Simulation summary

Within GGA-PBEsol, neutral antisite molybdenum on the zirconium sublattice (8-fold site) in Zr₃MoRh₂ (space group P4/mmm) (24-atom cell) is found to have an electronic density of states near the Fermi level (within about 0.4 eV) of 0.878 states/eV per atom.